{"formula": "SnO", "case": "sheet", "xc": "r2SCAN meta-GGA", "lattice parameter a [Å]": 3.777, "average nearest-neighbor distance [Å]": 2.225, "thickness d from the bottommost to the topmost atom [Å]": 2.354, "shortest O nearest-neighbour distance [Å]": 2.225, "longest O bond length in the first coordination shell [Å]": 2.225}